Calculated properties

Ag2CdGeS3Se (space group Cm)
functional: HSE06 hybrid DFT
mean distance from Ag to its 4 nearest neighbours: 2.585 Å